formula & symmetry & system & theory & remark & result \\
\hline
HfNb2MoC4 & C2/m & (010) surface, 4.7 Å film & r2SCAN+SOC & - & density of states within about 0.2 eV of the Fermi level 0.544 states/eV per atom \\
MnCo₄In & F4̄3m, #216 & neutral v_{In}, 24-site supercell & PBEsol+DMFT & - & largest lasting moment of a d shell in the paramagnet 3.787 μB; largest instantaneous moment of a d shell 3.902 μB \\
Ga3Al2BAs6 & P1 & - & r2SCAN+rVV10 & - & calculated widest gap near the Fermi level 0.660 eV; calculated gap between filled and empty levels 0.660 eV \\
Ni₃CuAl₂ & P4/mmm, #123 & neutral v_{Ni} (next to 8 Al and 6 Ni), 24-site supercell & DFT-r2SCAN & - & mean outward shift of the defect site's first shell of neighbours -0.018 Å; largest shift of a host atom 0.069 Å \\
CaF2 & Fm-3m & (311) surface, 9.8 Å film & HISS & - & electron affinity 1.1 eV \\
TiCoAgAl & P4mm, #99 & - & PET-OMat-S (machine-learned potential) & - & elastic constant C44 70.37 GPa; Poisson's ratio (Hill average) 0.309; longitudinal speed of sound in a polycrystal 5.323 km/s; transverse speed of sound in a polycrystal 2.797 km/s; elastic Debye temperature 380.7 K \\
Al₅P₄Sb & I4̄, #82 & Sn_{P}, 1 out of 16 & DD-RSH-CAM & doubtful & calculated widest gap near the Fermi level 0.796 eV \\
Nb₂W₂S₅Te₃ & P3m1, #156 & - & DFT-r2SCAN & - & density of states within about 0.4 eV of the Fermi level 0.454 states/eV per atom \\
CsRbBrI & P4/mmm & - & SevenNet-0 (machine-learned potential) & - & shear modulus (Hill average) 2.77 GPa; Young's modulus (Hill average) 7.68 GPa; elastic constant C11 15.29 GPa; elastic constant C12 14.01 GPa; elastic constant C13 4.52 GPa; elastic constant C33 25.52 GPa \\
KTlTe5 & Cm & - & DFT-HSE06 & - & calculated widest gap near the Fermi level 0.640 eV; calculated gap between filled and empty levels 0.640 eV \\
WCo₂Ni & - & thin (100)-oriented layer, ~9 Å thick ({110} of the parent tetragonal lattice), outermost Co replaced by Fe & GAM & doubtful & work function 4.5 eV \\
SnGeSe₃ & P3̄1m, #162 & nanosheet, layer count 2 & vdW-DF3-opt2 & - & density of states within about 0.2 eV of the Fermi level 0.458 states/eV per atom \\
Sn2BiSbTe5 & Cm & - & DFT-PBEsol & - & formation energy -0.2 eV/atom \\
Cr₆AlP & Pm3̄, #200 & Bi_{P}, 1 out of 4 & DFT-r2SCAN & - & substitution energy 4.5 eV \\
Sr4BiBr5 & C2/m & neutral Br vacancy (site 3 of 3), 30-atom cell, from the pure elements & MACE-MPA-0 (machine-learned potential) & - & formation energy 3.7 eV \\
RbHgTlCl₆(112̄0) surface & P312, #149 & 3.4 Å thick film & HISS & - & calculated band gap 4.7 eV \\